Calculated properties

rhombohedral CuIn5S2Se6 [No. 160], in the unit cell of Sc5CuSe6S2 | PBEsol | near-Fermi-level density of states (DOS, window half-width ≈ 0.4 eV): 0.228 states/eV per atom
cubic CrZn12 [No. 204] | mBEEF (remark: not the ground state) | near-Fermi-level density of states (DOS, window half-width ≈ 0.4 eV): 0.338 states/eV per atom | spin polarization near the Fermi level: 2.41 % | maximum local spin moment: 3.569 μ_B
rhombohedral Al3AsB4N6 [No. 160], (0001)-plane biaxial strain: +1.6% | r2SCAN | near-Fermi-level density of states (DOS, window half-width ≈ 0.4 eV): 0.046 states/eV per atom | E(ε) − E(0): 7.263 meV atom⁻¹ | average in-plane stress (tensile positive): 8.022 GPa
AgCu2GaS4 [Pmn21] | PBEsol+SOC | near-Fermi-level density of states (DOS, window half-width ≈ 0.4 eV): 0.661 states/eV per atom
orthorhombic O2V [No. 60] | r2SCAN | near-Fermi-level density of states (DOS, window half-width ≈ 0.4 eV): 0.337 states/eV per atom | spin polarization near the Fermi level: 99.96 %
monoclinic ordered Ba1.5Sr0.5FeO3 [No. 5] | PBEsol | near-Fermi-level density of states (DOS, window half-width ≈ 0.4 eV): 0.416 states/eV per atom | spin polarization near the Fermi level: -71.82 % | maximum local spin moment: 2.652 μ_B
monoclinic CuPbSe3Sn [No. 11] | LDA | near-Fermi-level density of states (DOS, window half-width ≈ 0.4 eV): 0.406 states/eV per atom
monoclinic CdCu3Ti8 [No. 12] | PBEsol | near-Fermi-level density of states (DOS, window half-width ≈ 0.4 eV): 0.903 states/eV per atom
Pb4Ge7C5 [Pm], at 10 GPa | r²SCAN-L | near-Fermi-level density of states (DOS, window half-width ≈ 0.4 eV): 0.268 states/eV per atom
trigonal LiO2Ta [No. 156], P3m1 chemical order, 38% hetero-pairs | SCAN | near-Fermi-level density of states (DOS, window half-width ≈ 0.4 eV): 0.252 states/eV per atom
orthorhombic Ge3Ni2Sc2 [No. 63], ε_biax = -1.5% in the (001) plane, all other strains zero | PBEsol | near-Fermi-level density of states (DOS, window half-width ≈ 0.4 eV): 0.446 states/eV per atom | E(ε) − E(0): 6.649 meV atom⁻¹ | average in-plane stress (tensile positive): -4.784 GPa
orthorhombic Ca2Cr3Ni3P6Sr [No. 22], at a pressure of 9 GPa | LDA | near-Fermi-level density of states (DOS, window half-width ≈ 0.4 eV): 0.596 states/eV per atom
trigonal HfNbSe4 [No. 164] | TASK | near-Fermi-level density of states (DOS, window half-width ≈ 0.4 eV): 0.317 states/eV per atom
orthorhombic Hf2Ni4Si4Zr [No. 71], +2% strain applied along the [001] axis | optB88-vdW | near-Fermi-level density of states (DOS, window half-width ≈ 0.4 eV): 0.394 states/eV per atom
orthorhombic AlPt2 [No. 62], (100)-plane biaxial strain: +0.5% | r²SCAN-L | near-Fermi-level density of states (DOS, window half-width ≈ 0.4 eV): 0.363 states/eV per atom
monoclinic NpSi2 [No. 15], +1.2% strain applied along the [010] axis | LDA | near-Fermi-level density of states (DOS, window half-width ≈ 0.4 eV): 1.940 states/eV per atom | maximum local spin moment: 3.271 μ_B
tetragonal Al8Ni3Rh3Ru2 [No. 123], (001)-plane biaxial strain: +1% | PBEsol | near-Fermi-level density of states (DOS, window half-width ≈ 0.4 eV): 0.351 states/eV per atom | E(ε) − E(0): 2.673 meV atom⁻¹ | average in-plane stress (tensile positive): 3.134 GPa
orthorhombic Al8Ir3Pt2Rh3 [No. 42], Fmm2 chemical order, 71% hetero-pairs | r²SCAN+SOC | near-Fermi-level density of states (DOS, window half-width ≈ 0.4 eV): 0.263 states/eV per atom
trigonal ordered TaSnS3.5Se0.5 [No. 156], +1.5% shear, axes [11-20] and [1-100] | HSE06 | near-Fermi-level density of states (DOS, window half-width ≈ 0.4 eV): 0.255 states/eV per atom
rhombohedral C3Hf8Si [No. 166] | r2SCAN | near-Fermi-level density of states (DOS, window half-width ≈ 0.4 eV): 0.450 states/eV per atom
NbWTi4Si2C8 [Pm] | HSE06 | near-Fermi-level density of states (DOS, window half-width ≈ 0.4 eV): 0.180 states/eV per atom
trigonal Ag8CuSn3 [No. 156] | optB86b-vdW (remark: doubtful) | near-Fermi-level density of states (DOS, window half-width ≈ 0.4 eV): 0.364 states/eV per atom
trigonal C2SiTa [No. 156], (0001)-plane biaxial strain: +1.6% | LDA | near-Fermi-level density of states (DOS, window half-width ≈ 0.4 eV): 0.334 states/eV per atom
trigonal NbS3Se5W3 [No. 156], at a pressure of 1 GPa | HSE06+D3(BJ) | near-Fermi-level density of states (DOS, window half-width ≈ 0.4 eV): 0.165 states/eV per atom